| Compound | System | Functional | Remark | Result |
|---|---|---|---|---|
| bare TiN(100) surface | reaction [C2H6N]* + Ru(EtCp)2 → EtCp* + [C2H6N]Ru(EtCp) (Ru(EtCp)2 = bis(ethylcyclopentadienyl)ruthenium) at a full inhibitor layer of bis(dimethylamino)dimethylsilane (bound by SiMe2(NMe2)2 → SiC4H12N* + C2H6N*; 1.1 per nm²), at a gas pressure of 10 Pa, in a 1.78 nm² simulation cell | transition-state theory on optB88-vdW//r2SCAN+rVV10 | not checked against measurements; from a constrained structure, not a true saddle; the final products' energy is unknown; with estimated vibrations | log₁₀ of the net reaction rate per surface site (s⁻¹) at 150 °C, side reactions ignored -38.4; log₁₀ of the net reaction rate per surface site (s⁻¹) at 250 °C, side reactions ignored -31.3; log₁₀ of the net reaction rate per surface site (s⁻¹) at 350 °C, side reactions ignored -26.4 |
| native copper oxide modeled as Cu2O(100) with 5.6 bridging OH nm⁻² | reaction [C4H9S]* + Ru(EtCp)2 → EtCp* + [C4H9S]Ru(EtCp) (Ru(EtCp)2 = bis(ethylcyclopentadienyl)ruthenium) at a full inhibitor layer of butanethiol (bound by BuSH + OH* → C4H9S* + H2O; 5.6 per nm²), at a gas pressure of 10 Pa, in a 1.43 nm² simulation cell | transition-state theory on r2SCAN+rVV10 | not checked against measurements; a surface atom is drawn up, over an unknown barrier; an inhibitor lifts off the surface, over an unknown barrier; crowded by its periodic images; from a constrained structure, not a true saddle; the final products' energy is unknown; with estimated vibrations | log₁₀ of the net reaction rate per surface site (s⁻¹) at 150 °C, side reactions ignored -67.8; log₁₀ of the net reaction rate per surface site (s⁻¹) at 250 °C, side reactions ignored -54.9; log₁₀ of the net reaction rate per surface site (s⁻¹) at 350 °C, side reactions ignored -46.2 |
| clean Cu(111) surface | reaction [C5H9O2]* + HfCp(NMe2)3 → NMe2* + [C5H9O2]Hf(C5H5)(NMe2)2* (HfCp(NMe2)3 = (cyclopentadienyl)tris(dimethylamido)hafnium) at a full inhibitor layer of pivalic acid (bound by tBuCOOH → C5H9O2* + ½ H2; 3.4 per nm²), at a gas pressure of 10 Pa, in a 1.48 nm² simulation cell | transition-state theory on rev-vdW-DF2//r2SCAN+rVV10 | not checked against measurements; a higher saddle may lie on the way; a surface atom is drawn up, over an unknown barrier; an unconfirmed saddle; with estimated vibrations | log₁₀ of the net reaction rate per surface site (s⁻¹) at 150 °C, side reactions ignored -26.1; log₁₀ of the net reaction rate per surface site (s⁻¹) at 250 °C, side reactions ignored -21.6; log₁₀ of the net reaction rate per surface site (s⁻¹) at 350 °C, side reactions ignored -18.5 |
| amorphous WO3 with 4.1 × 10¹⁴ OH/cm² (model of W native oxide) | reaction O-H* + Ru(C6H6)(chd) → O-Ru(C6H6)(chd·H)* (Ru(C6H6)(chd) = (benzene)(1,3-cyclohexadiene)ruthenium), at a gas pressure of 10 Pa, in a 1.46 nm² simulation cell | transition-state theory on r2SCAN+rVV10 | this method missed its lab check on sticking probabilities; a lower path may exist; one patch of a glass that a learned potential made; the product can fall back, so it assumes a further step that takes 1 s; the saddle may be that of another motion | log₁₀ of the net reaction rate per surface site (s⁻¹) at 150 °C, side reactions ignored -2.2; log₁₀ of the net reaction rate per surface site (s⁻¹) at 250 °C, side reactions ignored -4.7; log₁₀ of the net reaction rate per surface site (s⁻¹) at 350 °C, side reactions ignored -6.4; log₁₀ of the net reaction rate per surface site (s⁻¹) at 450 °C, side reactions ignored -7.7 |
| clean W(110) surface | reaction SiMe2(NMe2)2 → C6H17N2Si* + H* (by C-H scission; SiMe2(NMe2)2 = bis(dimethylamino)dimethylsilane), at a gas pressure of 10 Pa, in a 1.13 nm² simulation cell | transition-state theory on r2SCAN+rVV10 | this method missed its lab check on sticking probabilities; assumes that the H is carried off; with estimated vibrations | log₁₀ of the net reaction rate per surface site (s⁻¹) at 150 °C, side reactions ignored 4.3; log₁₀ of the net reaction rate per surface site (s⁻¹) at 250 °C, side reactions ignored 4.3; log₁₀ of the net reaction rate per surface site (s⁻¹) at 350 °C, side reactions ignored 4.2; log₁₀ of the net reaction rate per surface site (s⁻¹) at 450 °C, side reactions ignored 4.2 |
| hydroxylated monoclinic ZrO2(-111), with 4.5 bridging OH per nm² | reaction O-H* + HfCl4 → O-HfCl3* + HCl at a full inhibitor layer of butanethiol (bound by BuSH + OH* → C4H9S* + H2O; 3.0 per nm²), 1.33 nm² cell, gas at 10 Pa | transition-state theory on HSE06-D3(BJ)//r2SCAN+rVV10 | not checked against measurements; from a constrained structure, not a true saddle; the products lie above the transition state; with estimated vibrations | log₁₀ of the net reaction rate per surface site (s⁻¹) at 150 °C, side reactions ignored -1.2; log₁₀ of the net reaction rate per surface site (s⁻¹) at 250 °C, side reactions ignored 1.9; log₁₀ of the net reaction rate per surface site (s⁻¹) at 350 °C, side reactions ignored 3.6 |
| Si0.5Ge0.5(100)-(2×1), with one Cl on each dimer atom | reaction Cl* + SiH2Cl2 → H* + SiHCl3, 1.22 nm² cell, gas at 10 Pa | transition-state theory on ωB97M-V//r2SCAN+rVV10 | r2SCAN+rVV10 missed its lab check on sticking probabilities; one random arrangement of the alloy | log₁₀ of the net reaction rate per surface site (s⁻¹) at 150 °C, side reactions ignored -14.0; log₁₀ of the net reaction rate per surface site (s⁻¹) at 250 °C, side reactions ignored -11.3; log₁₀ of the net reaction rate per surface site (s⁻¹) at 350 °C, side reactions ignored -9.5; log₁₀ of the net reaction rate per surface site (s⁻¹) at 450 °C, side reactions ignored -8.1 |
| non-crystalline Al2O3 with 7.2 surface OH groups per square nanometer | reaction [C2F3O2]* + MoO2Cl2 → Cl* + [C2F3O2]MoO2Cl* at a full inhibitor layer of CF3COOH (bound by CF3COOH + OH* → C2O2F3* + H2O; 3.6 per nm²), less one molecule per cell,, at a gas pressure of 10 Pa, in a 1.11 nm² simulation cell | transition-state theory on optB88-vdW//r2SCAN+rVV10 | not checked against measurements; in the adsorbed product the ligand only bridges to the surface; one patch of a glass that a learned potential made; the product can fall back, so it assumes a further step that takes 1 s; the slab has a lower form; with estimated vibrations | log₁₀ of the net reaction rate per surface site (s⁻¹) at 250 °C, side reactions ignored -16.5; log₁₀ of the net reaction rate per surface site (s⁻¹) at 400 °C, side reactions ignored -16.1; log₁₀ of the net reaction rate per surface site (s⁻¹) at 550 °C, side reactions ignored -15.8 |